Compound & Symmetry & Theory & Specific surface energy [J/m²] \\
\hline
CsPd2Rh2O8(120) & #84 & r2SCAN meta-GGA & 1.1 \\
BaMg2N2(10-10) & #164 & r²SCAN+rVV10 & 0.9 \\